First-principles data

According to HSE, the (101) surface plane of tetragonal tristrontium aluminate (Sr3Al2O6) in I4/mmm (11.0-Å-thick slab) has a calculated band gap of 3.67 eV. Measurements on bulk Sr3Al2O6 (Pa-3) find a band gap of 6.3 eV. At the GGA-PBEsol level, the tetragonal Nb8Ni(100) surface in I4/mmm (9.6-Å-thick slab) shows a surface energy of 2.78 J/m2. At the Stillinger-Weber (force field) level, tetragonal Cd2Zn3S4Se in I-4m2 (remark: without LO-TO splitting) shows a highest zone-center phonon frequency of 448 cm-1. At the HSE level, the orthorhombic IrIn2O6(001) surface in Pnnm (13.1-Å-thick slab) shows a work function of 5.22 eV. At the vdW-DF2 level, a neutral Th vacancy in ThIr2Ge2 in P4/nmm (40-atom cell) shows a density of states within about 0.4 eV of the Fermi level of 0.504 states/eV per atom. At the r²SCAN level, a neutral Cl vacancy (V_Cl) (next to 6 Cs) in tetragonal Cs3MnCl5 in I4/mcm (pure-element reservoirs, 36-atom supercell) shows a formation energy of 4.59 eV. At the BEEF-vdW level, triclinic Li2Ga22Ge3 in P1 (distant dopant pair) shows a density of states within about 0.4 eV of the Fermi level of 0.370 states/eV per atom. According to HSE, orthorhombic Hf5Zr3N8O4 in Imm2 has a formation energy of -2.29 eV/atom.